Within r²SCAN, tetragonal CuAl8 [I4/mmm, #139] is found to have a heat of formation of -0.04 eV/atom.

Within evGW0, tetragonal Ba2HfTiO6 [P4mm, #99] is found to have a theoretical VBM–CBM gap of 4.85 eV. In experiments on BaHf0.5Ti0.5O3 (alloy, amorphous), the optical gap is 4.6 eV (film, direct allowed transition fit, spectroscopic ellipsometry).

Within r²SCAN, hexagonal Sr3Te2O9 [P6_3/mmc, #194] is found to have a volume of 13.8 Å3/atom.

monoclinic CrNbSe5 [P2_1/m, #11] (scheme: MBD-FI, parts: layers) was studied in HSE06+TS (on r2SCAN+rVV10's structures), where its HSE06+TS exfoliation energy equals 33.89 meV/Å^2.